Simulation summary

1. amorphous In₁₀Ge₂₁Sb₂₉Se₄₀ (at.%): r²SCAN with HSE06's shift (remark: a learned potential made the glass; this method failed a lab check: Tauc gap, between like materials) calculated Tauc-plot optical bandgap 0.545 eV
2. Hf₂Co₃Al (space group No. 194): r²SCAN + spin-orbit coupling magnetic anisotropy constant K 0.21 MJ/m³, MCA energy 0.11 meV per magnetic atom
3. Ca2PdPtSn4 (space group Amm2): r²SCAN Pd quadrupolar asymmetry parameter ηQ 0.59, electric field gradient Vzz at Pt -7.48 ×10²¹ V/m², Pt quadrupolar asymmetry parameter ηQ 0.35
4. BaAgSb (space group No. 194), Mn incorporated on the Ag sublattice, in the growth that favours it most: r²SCAN+rVV10 with HSE06 band edges defect formation energy at mid-gap 0.76 eV